First-principles data

nickel gallium sulfide, neutral nickel-site vacancy (V_Ni) in a sheet, 28-site supercell, all Δμ = 0 relative to the elemental phases; PBE; formation energy: 1.13 eV
calcium plumbate(010) surface [#55], 14.6 Å slab; r2SCAN; electron affinity: 3.22 eV
face-centered cubic cobalt(001) surface, 5.3 Å slab; PW91; magnetic moment: 1.80 μB/atom
TiGeSi(110) surface [#22], 4.2 Å slab; r2SCAN; surface energy: 1.70 J/m2
W3Ge2Si4 [I4/mmm], neutral Ge vacancy, 36-atom cell, from the pure elements; PET-OMat-S (machine-learned potential); formation energy: 1.51 eV
ZnMgF4(100) surface [#65], 13.4 Å slab; PBE0@PBE; ionization potential: 11.26 eV
Sn3S2Se4 [#12], 2D slab, 1 layer thick; r2SCAN+D3(BJ); formation energy: -0.41 eV/atom
Sn2Ge2SeTe3(010) surface [#8], 10.8 Å slab; RPBE; calculated smallest direct gap: 0.761 eV
scandium oxide(100) surface [#12], 16.9 Å slab; rigid-ion Morse (force field); surface energy: 1.71 J/m2
gamma-gallium selenide, bismuth substituting for selenium (Bi_Se) (site 2 of 2), 1 out of 14; LDA (remark: doubtful: it includes the strain energy of another functional's geometry); substitution energy: 1.95 eV
MoTi3N2 [#44], neutral boron interstitial defect (B_i), biaxial ε_∥ = -3% on (001) ≡ {001}_tet, 30 atoms/cell, μ_i from the pure elements; r2SCAN; formation energy: -0.57 eV
CoMnCaP2(100) surface [#119], 7.6 Å slab; PW91 (remark: doubtful); density of states within about 0.2 eV of the Fermi level: 0.751 states/eV per atom
ZnCd3Se4 [P-43m], neutral H interstitial, 32-atom cell; r2SCAN; largest shift of a host atom: 0.643 Å
rutile molybdenum dioxide(001) surface [#136], 4.8 Å slab; PBEsol; calculated band gap: 0.00 eV
Al4CuRu(100) surface [#97], 11.9 Å slab; PET-MAD-S 1.6 (machine-learned potential); surface energy: 2.00 J/m2
anti-Th3P4-type La4Sb3; PBE+D4 (remark: doubtful); density of states within about 0.4 eV of the Fermi level: 0.883 states/eV per atom
B2 ruthenium aluminide(110) surface, 12.7 Å slab; PBE; density of states within about 0.2 eV of the Fermi level: 0.949 states/eV per atom
GaB4P5 [#8], neutral antisite gallium on the phosphorus sublattice (Ga_P) (site 1 of 5), 30-site supercell, all Δμ = 0 relative to the elemental phases; PBE+D3(BJ) (remark: doubtful: it includes the strain energy of another functional's geometry); formation energy: 2.49 eV
Ga3P2As [#156]; PBE (remark: doubtful: it includes the strain energy of another functional's geometry); formation energy: -0.36 eV/atom
antiperovskite Ca3PbO [Pm-3m]; PBEsol; formation energy: -1.64 eV/atom
SnGaMn(100) surface [#129], 8.1 Å slab; LDA; work function: 4.74 eV
antimonselite (antimony selenide), silicon substituting for antimony (Si_Sb) (5-fold site), 6.25% Si doping; rev-vdW-DF2; net spin moment of the cell: 1 μB; largest spin moment on one atom: 0.178 μB
Al2PAs(11-20) surface [#156], 9.8 Å slab; r2SCAN (remark: doubtful: it includes the strain energy of another functional's geometry); surface energy: 0.85 J/m2
SiSn [P-6m2], (0001) surface, 13.9 Å film, hydrogen-capped; PBEsol; ionization potential: 4.34 eV